First-principles data

- the product complex of the gas-phase protolysis Ru(Me-amd)2(CO)2 + H2O2 → Ru(Me-amd)(OOH)(CO)2 + HMe-amd, singlet; HMe-amd: N,N'-dimethylacetamidine, Me-amd: N,N'-dimethylacetamidinate: ωB97M-V//ωB97X-D3(BJ) (remark: not checked against measurements) 298 K enthalpy referenced to the isolated reactants -70.5 kJ/mol
- bare GaN(10-10), gain peak (mostly the antisymmetric deformation of CH3 bonded to N) in the infrared difference spectrum (after less before, reacting groups only, field normal to the surface, 20 cm-1 line width) of the step SiMe3(NMe2) → SiMe3* + NMe2*, 1.0 nm² cell: r2SCAN+rVV10 (remark: not checked against measurements; the product may have lower forms) gain in integrated IR intensity per cell, taken as that of one line of matching height 2.6 km/mol
- hydroxylated α-Al₂O₃(0001) surface with 15.3 bridging OH groups per nm², those unreacted O-H bonds that were held in place (12 per cell) around the step O-H* + HfI4 → O-HfI3* + HI, simulation cell of 1.4 nm²: finite-field PBEsol (remark: not checked against measurements; the product may have lower forms; each bond is taken as a local mode) ΣI_IR of their stretches (after the step, E ∥ surface normal) 70 km/mol
- BN in F-43m, C on N's site next to a vacancy of B, charge 0, spin 1, about C3v symmetry, nucleus: B with 4 N at 1.53 to 1.58 Å, 1.53 Å from the atom with the most spin, mean of 6 alike: DD-PBE0 on HSE06 geometries (remark: the sign means little, as η is near 1) nuclear quadrupole coupling constant of ¹¹B 0.29 MHz
- amorphous InGaZnO₄ surface with 6.9 OH groups per nm², band of the Si-O stretch of OH bonded to Si (mixed with the bend of OH bonded to Ga and In; bend of OH bonded to two Zn; one mode per cell) at the reacting site after the step O-SiH3* + H2O → O-SiH2(OH)* + H2 (earlier: SiH3(NiPr2) binds at O-H and loses NiPr2 as HNiPr2), simulation cell of 1.2 nm²: rev-vdW-DF2 (remark: one small patch, and a learned potential made the glass; the product may have lower forms) mean length of the bonds involved in the stretch 1.644 Å
- WO₃(001) (monoclinic, clean surface), ordered monolayer of the thiol C6HF5S (R-SH → RS* + H*, R = pentafluorophenyl, H* on a surface anion), molecular coverage 1.84 nm⁻², 1 per periodic cell: rev-vdW-DF2 (remark: not checked against measurements; protons moved, so the layer isn't quite the equation's product) monolayer formation energy per molecule from the uncoated substrate and the vapor (negative values favorable) -0.91 eV, reaction energy per unit area relative to the uncoated surface and gas-phase molecules (negative = favorable) -1.7 eV/nm²
- Ga₂O₃ in the amorphous phase, O atom (of those within 4 Å) whose 1s level changes most at an O vacancy (charge +2): r2SCAN with a full core hole (remark: such values missed their lab check; a learned potential made the glass; some sites aren't minima in HSE06; some sites include a lasting rearrangement of the glass) shift in the centre of gravity of the O K-edge absorption with respect to the same atom in the absence of the defect, mean across 39 sites -0.18 eV, defect-induced shift of the O K-edge XAS centroid for the same atom (lowest of 39 sites) -1.09 eV, shift in the center of gravity of the O K-edge absorption spectrum relative to the same atom in the defect-free structure, highest value among 39 sites 0.55 eV, 1σ dispersion of the change in X-ray absorption centroid position at the oxygen K edge over 39 sites 0.31 eV, per-atom defect-induced shift of the O K-edge centroid, averaged over the 34 O sites coordinated by 3 Ga -0.14 eV, per-atom defect-induced shift of the O K-edge centroid, averaged over the 3 O sites coordinated by 4 Ga -0.57 eV
- hexagonal lanthanum(III) oxide in P3̄m1, trigonal, antimony dopant on a lanthanum site, charge -1, spin 1/2, about Cs symmetry, nucleus: O with 3 La at 2.28 to 2.33 Å, 3.02 Å from the atom with the most spin: HSE06 hybrid DFT (remark: this charge is never the stable one) smallest-magnitude principal value of the ¹⁷O hyperfine tensor -12.7 MHz, ¹⁷O principal hyperfine coupling constant (middle by magnitude) -12.8 MHz, ¹⁷O principal hyperfine coupling constant (largest in magnitude) -20.8 MHz, core-polarization contribution to the ¹⁷O isotropic hyperfine coupling constant 1.99 MHz
- the reaction CH3CH(CH3)OH* → CH3CH(CH3)O* + H* on Ru(0001) precovered with 1.3 cod per nm², 1.59 nm² cell, cod: 1,5-cyclooctadiene: optB88-vdW//rev-vdW-DF2 (remark: the same calculation in rev-vdW-DF2 missed its lab check on clean surfaces' barriers) activation barrier relative to the adsorbed reactant 0.58 eV
- Al(CH3)2Cl adsorbed on Al/Ni-terminated NiAl(110) precovered with 3.2 PF3 per nm², 0.94 nm² cell: RPBE//rev-vdW-DF2 (remark: the same calculation in rev-vdW-DF2 missed its lab check on clean surfaces; it may split as it lands) E_ads (negative if bound) 0.74 eV, adsorption energy difference from the bare surface (positive if weaker) 0.99 eV
- V_O in a-In-Sn-Zn-O (In:Sn:Zn = 4:1:1), averaged over 4 sites with 3 In and 1 Zn around the O site: HSE06 hybrid DFT (remark: a learned potential made the glass; not checked against measurements) lowest one-hop vacancy diffusion barrier, q = +2 0.77 eV
- the first transition state in the aqueous cleavage of the Hf-O bond of Hf(OH)2F-OHf(OH)3 (a cluster model of HfO2) by H3PO4, 3 further explicit waters, etchant at 1 mol/L, a path on which the metal first binds the new group; at this point: Hf-O forms: B3LYP-D4/C-PCM Hf–O distance to the leaving group 1.988 Å, abs(ν_imag) 51 cm^-1, angle of the bond being formed to the leaving-group bond 73 degrees
- gaseous triplet Rh(SiH3)2Cl3: ωB97X-D3(BJ) (remark: a species has a lower, rearranged form; a species is a high-lying triplet, not what would really form) molecular dipole moment 2.07 D
- rutile-phase TiO₂ doped substitutionally with 1 Bi in place of Ti and interstitially with 1 H per 16 formula units, most stable ordering identified (P1), optimized at zero stress, undistorted rutile axes labeled so that a ≤ b: DFT (PBEsol) (remark: not checked against measurements; the rutile cell can't hold a distortion that may lower it; functionals disagree on how polar it is; undoped rutile TiO2 comes out much too soft; includes local shifts around the defects) mean polar displacement Δ_Ti along a 0.033 Å, average b-axis polar displacement of titanium atoms 0.033 Å, average Ti polar off-centering along c 0.030 Å
- Al₃O₃N glass, reaction Al-N + H2 → Al-H + H-N of one molecule with one Al-N bond, single site chosen for low TS energy, bond length: 1.92 Å, attacked Al coordination: 1 O + 3 N, leaving N coordination: 4 Al, angles to the bond at that N: 101°, 106°, 133°: r2SCAN+rVV10 (remark: barely checked against measurements; a learned potential made the glass; other bonds change too; probably about 0.2 eV too low, to judge by coupled cluster on molecules; the search is unsure in glasses with a metal) E(TS) − E(free molecule) − E(empty glass) 1.46 eV, E_TS − E(lowest state of the molecule beside the bond) 0.79 eV
- copper substituted for nickel at the (111) twin boundary in MnP-structured NiSi, 1 solute atom per 1.14 nm²: RPBE (remark: not checked against measurements; the cut leaves faces that lie above the crystal's plain ones) Rice-Wang change in work of separation per solute atom, solute left in its as-cleaved position (negative if embrittling) -0.12 eV